First-principles data

When the band of the Si-O stretch of OH bonded to Hf and Si (one mode per cell) at the reacting site before the step O-Hf(NEtMe)(OH)2* + H2O → O-Hf(OH)3* + HNEtMe (earlier: Hf(NEtMe)4 binds at O-H and loses NEtMe as HNEtMe, then H2O replaces the grafted group's NEtMe with OH, releasing HNEtMe (twice)) on α-cristobalite SiO2(101) surface with 4.9 single silanol groups per nm² (A_cell = 1.6 nm²) is calculated with rev-vdW-DF2 (remark: not checked against measurements), the per-cell infrared absorption intensity for light polarized normal to the surface is 71 km/mol.